Computed values

| Formula | System | Theory | Remark | E_a from the adsorbed reactant [eV] |
|---|---|---|---|---|
| the reaction MoH(CO)2* → Mo(CO)2* + H* on Mo(110) | - | rev-vdW-DF2 | this method missed its lab check | 0.23 |
| *SiH(CH3)3 → *Si(CH3)3 + *H on Ru(0001) predosed with silicon to 11.8 atoms nm⁻² | surface cell area 1.02 nm² | RPBE//rev-vdW-DF2 | the surface itself rearranges; the layer rearranges into a lower form than its reference; counts from the reactant's rearranged layer; the reactant is unbound in this method, so this means little | 0.36 |